DFT results

crystal, space group, case, theory, remark, result
CoSi2, #225, "P at a vacancy trap on the Co sublattice, P at a site neighboring 8 Si", r2SCAN, not checked against measurements, "binding energy Eb between the vacancy and the P interstitial (zero-point vibrations omitted, positive if binding is favourable) 1.83 eV; interstitial P–vacancy binding energy including zero-point energy (positive = attractive) 1.84 eV"
PtAl2, Fm-3m, "P trapped at a vacancy of Al, P next to 4 Pt and 6 Al", r2SCAN+rVV10 on rescaled r2SCAN geometries, "not checked against measurements; the lowest interstitial has a host atom off its site, which may take a high barrier to reach; in the undisturbed crystal it would dissolve less, bind to vacancies much more strongly and perhaps move faster", "binding energy Eb between the vacancy and the P interstitial (zero-point vibrations omitted, positive if binding is favourable) 1.61 eV; trapping energy of interstitial phosphorus at the vacancy (positive if trapping is favourable, including r2SCAN zero-point energy) 1.60 eV"